Computed values

Calculations on HfSi₄C₅ (I4̄, tetragonal) with PBEsol yield a computed maximum gap around the Fermi energy of 1.714 eV and a computed occupied-unoccupied gap of 1.714 eV.
Calculations on a (100)-oriented ZnLaSbO surface (P4/nmm, tetragonal) (d_slab = 4.2 Å) with optB88-vdW yield an electron affinity χ of 2.9 eV.
Calculations on ordered CrMo₀.₂₅W₀.₇₅N₂ (P3̄m1, trigonal) with PET-OMat-S (machine-learned potential) yield a cell volume per atom of 9 Å³/atom.
With PBE, we obtain for the (010) surface of orthorhombic NiGe (Pnma) (5.2 Å film) a vacuum work function of 4.5 eV.
With PW91, we obtain for a 2D sheet of MoTe₂ an electron affinity χ of 3.9 eV.
With PET-OMat-S (machine-learned potential), we obtain for a (001)-oriented PdP₂ surface (C2/c, monoclinic) (d_slab = 7.5 Å) a surface formation energy of 1.4 J m-2.
Calculations on Al₄PdNiO₈ (F4̄3m, cubic) with PBEsol yield a D_calc of 4.820 g/cm³, a ⟨d_NN⟩ of 1.933 Å, an a of 8.206 Å, an avg. distance from Ni to its 4 NNs of 1.980 Å and an avg. distance from Pd to its 4 NNs of 2.054 Å.
With r2SCAN+D3(BJ), we obtain for a 2D sheet of In₂AsBi (P4mm, tetragonal) (2 ML) a ⟨d_NN⟩ of 2.853 Å, a separation of the outermost nuclei along the surface normal of 8.816 Å and an average layer-to-layer distance of 5.255 Å.